(0001)-oriented wurtzite-type Ga₀.₆₇Sc₀.₃₃N between Zr(0001) electrodes at zero bias (8 cation planes thick, ordered alloy with zigzag chains of the minority cation, hcp Zr strained to the film, single domain, planes numbered from the interface P points away from) was studied in r2SCAN+rVV10 (remark: not checked against measurements; an interface reacted), where its density of states at the Fermi level in cation plane 1 equals 0.25 per eV per cation, its density of states at the Fermi level in cation plane 2 equals 0.019 per eV per cation, its density of states at the Fermi level in cation plane 3 equals 0.0019 per eV per cation, its density of states at the Fermi level in cation plane 4 equals 0.00031 per eV per cation, its density of states at the Fermi level in cation plane 5 equals 0.00086 per eV per cation and its density of states at the Fermi level in cation plane 6 equals 0.0086 per eV per cation.
Within r2SCAN + T-matrix and Boltzmann transport, a La_C center in 4H-SiC (4H, C(h) site, q = +3, La off-center, no phonon–carrier scattering, defect density 1e20 cm⁻³, orientational average) (remark: this method missed its lab check on dopants that give free carriers; the defect's scattering is probably a little low) is found to have a reduction of the lattice thermal conductivity at 300 K of 77 % and an added thermal resistivity at 300 K of 7.6 m K/kW.